Computed values

compound	system	method	result
[SnF3(OH)]²⁻ in aqueous solution	disphenoidal geometry, multiplicity 1	B3LYP-D4/C-PCM with no outer waters	shortest bonded Sn–F distance 2.118 angstrom; longest Sn–F bond length 2.287 angstrom; bond distance between tin and the hydroxyl oxygen 2.127 angstrom
[SnF3(OH)(H2O)2] (solvent: water)	octahedral structure, 2S + 1 = 1	B3LYP-D4/C-PCM with no outer waters	shortest bonded Sn–F distance 1.979 angstrom; longest Sn–F bond length 1.985 angstrom; bond distance between tin and the hydroxyl oxygen 1.992 angstrom; shortest Sn–O(water) distance 2.210 angstrom; Sn–H2O bond length (max) 2.216 angstrom